Q: What does r²SCAN give for BaMg4Au (#51)?
A: The absorption of a small sphere in water (400 to 700 nm) is 21 μm²/μm³ and the absorption of a small sphere in water (700 to 1350 nm) is 4.9 μm²/μm³.

Q: What does r²SCAN give for Ti2Pd8Sb (#12)?
A: The absorption of a small sphere in water (400 to 700 nm) is 12 μm²/μm³ and the absorption of a small sphere in water (700 to 1350 nm) is 4.7 μm²/μm³.

Task: estimate the r²SCAN result for LaAlGe (#194).
Answer: absorption of a small sphere in water (400 to 700 nm) 17 μm²/μm³ and absorption of a small sphere in water (700 to 1350 nm) 5.3 μm²/μm³

Task: estimate the r²SCAN result for La2MgIr2 (#127).
Answer: absorption of a small sphere in water (400 to 700 nm) 12 μm²/μm³ and absorption of a small sphere in water (700 to 1350 nm) 3.7 μm²/μm³

Q: What does r²SCAN give for Ba3Ag2Zn4 (#12)?
A: The absorption of a small sphere in water (400 to 700 nm) is 39 μm²/μm³ and the absorption of a small sphere in water (700 to 1350 nm) is 5.6 μm²/μm³.

Q: What does r²SCAN give for TaV2Pt (P42/mmc)?
A: The absorption of a small sphere in water (400 to 700 nm) is 11 μm²/μm³ and the absorption of a small sphere in water (700 to 1350 nm) is 3.0 μm²/μm³.

Q: What does r²SCAN give for Fe3Co3Ge2 (#47)?
A: The absorption of a small sphere in water (400 to 700 nm) is 14 μm²/μm³ and the absorption of a small sphere in water (700 to 1350 nm) is 4.9 μm²/μm³.

Task: estimate the r²SCAN result for La8PdZn2 (C2/m).
Answer: absorption of a small sphere in water (400 to 700 nm) 17 μm²/μm³ and absorption of a small sphere in water (700 to 1350 nm) 3.7 μm²/μm³

Q: What does r²SCAN give for Y2NiAl6Si4 (R-3m)?
A: The absorption of a small sphere in water (400 to 700 nm) is 12 μm²/μm³ and the absorption of a small sphere in water (700 to 1350 nm) is 5.3 μm²/μm³.

Q: What does r²SCAN give for Sr2Ag3Al (#8)?
A: The absorption of a small sphere in water (400 to 700 nm) is 29 μm²/μm³ and the absorption of a small sphere in water (700 to 1350 nm) is 5.3 μm²/μm³.

Task: estimate the r²SCAN result for CaPd2Zn9 (#191).
Answer: absorption of a small sphere in water (400 to 700 nm) 16 μm²/μm³ and absorption of a small sphere in water (700 to 1350 nm) 2.9 μm²/μm³

Q: What does r²SCAN give for ScRhAu2 (#119)?
A: The absorption of a small sphere in water (400 to 700 nm) is 12 μm²/μm³ and the absorption of a small sphere in water (700 to 1350 nm) is 3.4 μm²/μm³.

Q: What does r²SCAN give for Co2RuAl3 (#123)?
A: The absorption of a small sphere in water (400 to 700 nm) is 21 μm²/μm³ and the absorption of a small sphere in water (700 to 1350 nm) is 7.1 μm²/μm³.

Q: What does r²SCAN give for YPtAuGa2 (#129)?
A: The absorption of a small sphere in water (400 to 700 nm) is 25 μm²/μm³ and the absorption of a small sphere in water (700 to 1350 nm) is 4.8 μm²/μm³.

Q: What does r²SCAN give for Y3Rh2Sn3 (#63)?
A: The absorption of a small sphere in water (400 to 700 nm) is 18 μm²/μm³ and the absorption of a small sphere in water (700 to 1350 nm) is 7.1 μm²/μm³.

Task: estimate the r²SCAN result for W3Rh5 (#38).
Answer: absorption of a small sphere in water (400 to 700 nm) 7.5 μm²/μm³ and absorption of a small sphere in water (700 to 1350 nm) 3.2 μm²/μm³